{"formula": "interstitial O in amorphous In-Ga oxide (In:Ga = 2:1)", "case": "at a site where it rests at charge 0 as a peroxide ion, with O bonded to In at 2.18 Å, In at 2.23 Å, In at 2.26 Å, and O bonded to In at 2.17 Å, In at 2.43 Å, In at 2.56 Å", "xc": "HISS", "remark": "a learned potential made the glass; not checked against measurements, and a related check on crystals missed; a single hole may be bound too weakly; one site in one model; a lower form of another sort isn't counted", "effective correlation energy U [eV]": -1.49}
{"formula": "single Al adatom at a B-type step on Al(111) with Cu in every other edge site", "xc": "transition-state theory on RPBE with r2SCAN+rVV10's prefactor", "remark": "the same calculation in r2SCAN+rVV10 missed its lab check on barriers; the added element's arrangement is assumed", "rate per path of descending the step by exchange (25 °C) [s⁻¹]": 5.9e+08, "rate per path of descending the step by exchange (100 °C) [s⁻¹]": 3.3e+09, "rate per path of descending the step by exchange (250 °C) [s⁻¹]": 2.4e+10, "rate per path of descending the step by exchange (400 °C) [s⁻¹]": 7.1e+10}
{"formula": "interstitial H near the HfO2/Si(001) interface", "case": "0.5 Å into the Si from interface 2, the lower (001) face of Si against HfO2, bonded to 1 O at charge +1, bonded to 2 Hf at charge -1, Fermi level at the VBM of Si, against H2 molecules", "xc": "HISS", "remark": "one site in one model; not checked against measurements", "formation energy (charge 0) [eV]": 1.73}
{"formula": "cubic SrTiO3 (Pm-3m) with a 6.25% Ce fraction on the Sr sublattice (1.0×10²¹ cm⁻³)", "case": "neutral dopants on a regular lattice, r2SCAN cell of the dopant-free crystal, SOC off", "xc": "LAK on r2SCAN geometries", "remark": "not checked against measurements; forms that distort the whole host were lower", "share of the conduction band edge on Ce [%]": 0.3, "spin splitting of the conduction band edge (minority minus majority) [eV]": -0.001}
{"formula": "O vacancy in amorphous Sn–Zn–O with a cation ratio Sn:Zn of 1:1", "xc": "HSE06 (relaxed in HSE06)", "remark": "a learned potential made the glass; not checked against measurements", "standard deviation over sites of the lowest single-hop barrier (charge +2, the vacancy moves) [eV]": 0.28}
{"formula": "bulk BAs (F-43m) in which Mg substitutes for 6.25% of the B (N_Mg = 2.3×10²¹ cm⁻³)", "case": "neutral dopants on a regular lattice, r2SCAN cell of the dopant-free crystal, SOC off", "xc": "LAK on r2SCAN geometries", "remark": "not checked against measurements", "shift of the valence band edge on doping (aligned at the host's cores) [eV]": 0.434, "spectral weight kept by the valence band edge [%]": 76, "share of the valence band edge on Mg [%]": 2.8, "shift of the conduction band edge on doping (aligned at the host's cores) [eV]": 0.150, "spectral weight kept by the conduction band edge [%]": 91, "share of the conduction band edge on Mg [%]": 1.5}
{"formula": "rutile-type TiO2 with 3 V and 1 Li substituted on the Ti sublattice per 16-formula-unit cell", "case": "lowest-energy config. found, stress = 0, SG P1, ideal rutile axes, a ≤ b", "xc": "PBEsol on r2SCAN+rVV10 geometries", "remark": "not checked against measurements", "mean Born effective charge of Ti along a [e]": 6.03, "mean Born effective charge of Ti along b [e]": 6.03, "mean Born effective charge of Ti along c [e]": 7.44, "mean Born effective charge of V along a [e]": 5.88, "mean Born effective charge of V along b [e]": 5.87, "mean Born effective charge of V along c [e]": 5.81}
{"formula": "bare Mo(110)", "case": "O atom (in Cl3OW; bonded to W, and to Mo of the surface) of reacted WOCl4 (split into Cl3OW (on Mo) and Cl (on Mo)), coverage 0.89 per nm²", "xc": "RPBE ΔSCF on r2SCAN+rVV10 geometries", "remark": "not checked against measurements; other products may be lower", "core-level O 1s binding-energy shift (relative to O bonded to W in gaseous WOCl4, after adding the adsorbate-free surface's work function) [eV]": -3.97}